Calculations on Cs2 P2 Pt1 (space group #63) with r²SCAN+rVV10 yield a ΔHf of -0.68 eV per atom.
With r²SCAN+rVV10, we obtain for C3H5NS2 (space group #2) a ΔHf of -0.08 eV per atom.
With r2SCAN, we obtain for B6 Ta2 Ti1 (space group #191) a ΔHf of -0.86 eV per atom.
With r2SCAN, we obtain for C2 Ca1 O6 Rb1 (space group #15) a ΔHf of -1.95 eV per atom.
Calculations on Pt3B (space group Imm2) with r2SCAN yield a ΔHf of -0.18 eV per atom.
With r²SCAN+rVV10, we obtain for Ba3IrPt (space group R-3m) a ΔHf of -0.49 eV per atom.
With r2SCAN, we obtain for filled beta-Mn-type Mo3Rh2N a ΔHf of -0.28 eV per atom.
With r²SCAN+rVV10, we obtain for Br6 Fr1 Np1 (space group #166) a ΔHf of -1.53 eV per atom.
Calculations on Pd5Ag2Sn (space group I4/mmm) with r2SCAN yield a ΔHf of -0.30 eV per atom.
With r²SCAN+rVV10, we obtain for Bi1 Pr2 (space group #139) a ΔHf of -0.87 eV per atom.
With r²SCAN+rVV10, we obtain for Ga1 Sn4 Te5 (space group #71) a ΔHf of -0.26 eV per atom.
Calculations on C4H3BF2LiNO4 (space group #62) with r²SCAN+rVV10 yield a ΔHf of -1.28 eV per atom.
Calculations on C6H8BrN (space group #62) with r²SCAN+rVV10 yield a ΔHf of -0.14 eV per atom.
Calculations on Br6 Ca1 Cd1 Sr1 (space group #163) with r²SCAN+rVV10 yield a ΔHf of -1.89 eV per atom.
Calculations on YbAu (space group Pm-3m) with r2SCAN yield a ΔHf of -0.92 eV per atom.
With r2SCAN, we obtain for Fe4 Ga1 Ge1 Ir2 (space group #115) a ΔHf of -0.21 eV per atom.
With r²SCAN+U, we obtain for Mg1 O20 P4 V4 (space group #1) a ΔHf of -2.48 eV per atom.
Calculations on ordered RbBr0.75Cl0.25 (space group #221) with r²SCAN+rVV10 yield a ΔHf of -2.05 eV per atom.
With r2SCAN, we obtain for Al2 Ni1 Rh1 (space group #123) a ΔHf of -0.87 eV per atom.
Calculations on Cs2NaBrF6 (space group I4/mmm) with r2SCAN yield a ΔHf of -2.18 eV per atom.
Calculations on Ag1 Al2 Mg8 (space group #71) with r2SCAN yield a ΔHf of -0.01 eV per atom.
Calculations on Sr4CaB3N6 (space group Im-3m) with r2SCAN yield a ΔHf of -1.24 eV per atom.
With r²SCAN+rVV10, we obtain for Br4 In3 Tl1 (space group #65) a ΔHf of -0.73 eV per atom.
Calculations on ordered Rb0.5Li0.5OsO4 (space group #12) with r2SCAN yield a ΔHf of -1.35 eV per atom.